Computed values

According to r2SCAN+rVV10, MoWSeS₃ in P6̄m2, hexagonal has an electric field gradient Vzz at W of -18.3 ×10²¹ V/m², an EFG asymmetry parameter η at the W site of 0.00, an electric field gradient Vzz at Se of -9.72 ×10²¹ V/m² and an EFG asymmetry parameter η at the Se site of 0.00. At the r2SCAN meta-GGA level, Zn₅Co₃ in Cmmm, orthorhombic shows an avg. Bader vol. (Co) of 12.6 Å^3 and an avg. Bader vol. (Zn) of 12.4 Å^3.